Simulation summary

compound & symmetry & case & method & remark & result \\
\hline
ordered Ta₀.₅Nb₀.₅C & R3m & (112̄0) surface, 7.7 Å thick film & HSE12s+SOC & - & DOS near EF (about ±0.2 eV) 0.321 states/eV per atom \\
Ti₂Nb₂C₃ & C2/m & (001) surface, 10.5 Å thick film & DFT-PBEsol & - & DOS near EF (about ±0.2 eV) 0.645 states/eV per atom \\
La₃NiSi₃ & Imm2 & (010) surface, 8.7 Å thick film & DFT-PBEsol & - & DOS near EF (about ±0.2 eV) 1.023 states/eV per atom \\
ZrTiCu & - & thin film exposing the (110) face, ≈9 Å thick, Cu → Au substitution at the outermost Cu sites & HISS & - & DOS near EF (about ±0.2 eV) 0.464 states/eV per atom; near-EF spin polarization 12.51 %; maximum spin magnetic moment on a single atom 1.346 μ_B \\
Ti₅Rh₄Pt & P4/mmm & (101) surface, 11.4 Å thick film & DFT-HSE06 & - & DOS near EF (about ±0.2 eV) 0.438 states/eV per atom \\
MgHf₂C & R3m & (112̄0) surface, 8.1 Å thick film & DFT-HSE06 & - & DOS near EF (about ±0.2 eV) 0.442 states/eV per atom \\
Ti₂Co & I4/mmm & (110) surface, 10.4 Å thick film & BEEF-vdW & - & DOS near EF (about ±0.2 eV) 1.061 states/eV per atom; near-EF spin polarization 9.97 %; maximum spin magnetic moment on a single atom 0.511 μ_B \\
CuZnTe₂ & P3m1 & (112̄0) surface, 8.3 Å thick film & DFT-r2SCAN & - & DOS near EF (about ±0.2 eV) 0.471 states/eV per atom \\
MoPd₅ & P6̄2m & (101̄0) surface, 12.4 Å thick film & DFT-r2SCAN & - & DOS near EF (about ±0.2 eV) 0.952 states/eV per atom \\
Nb₂Ti₃C₅ & C2/m & (100) surface, 13.3 Å thick film & DFT-PBEsol & - & DOS near EF (about ±0.2 eV) 0.334 states/eV per atom \\
RhPd₅ & P4/mmm & (101) surface, 10.6 Å thick film & DFT-HSE06 & doubtful & DOS near EF (about ±0.2 eV) 1.010 states/eV per atom \\
Pt₂Cu₅ & C2/c & (001) surface, 13.6 Å thick film & DFT-HSE06 & - & DOS near EF (about ±0.2 eV) 0.253 states/eV per atom \\